Simulation summary

Calculations on a (001)-oriented surface of orthorhombic Ti2TaSi6 (No. 21) (6.5 Å thin film) with r2SCAN+SOC yield a surface energy of 2.10 J/m2. With GGA-PBEsol, we obtain for orthorhombic MgScZn3 (No. 63) a DOS near EF (about ±0.2 eV) of 0.546 states/eV per atom, a Voigt–Reuss–Hill shear modulus of 44.10 GPa, a polycrystalline Young's modulus (Hill) of 110.0 GPa, a Voigt-Reuss-Hill Poisson ratio ν_VRH of 0.247, a polycrystalline longitudinal elastic wave velocity vl of 5.037 km s⁻¹ and a speed of sound (shear waves, polycrystal) of 2.918 km s⁻¹. Calculations on a (100)-oriented surface of tetragonal antiperovskite Cr3NAs (7.9 Å thin film) with r2SCAN meta-GGA (remark: doubtful: the cells may be in different spin or electronic states, so their differences needn't come from the stated change) yield a surface energy of 0.53 J/m2. Calculations on a (11-20)-oriented surface of trigonal ordered Mg0.5Zn0.5S (No. 156) (9.7 Å thin film) with GGA-PBEsol yield an electron affinity χ of 3.33 eV.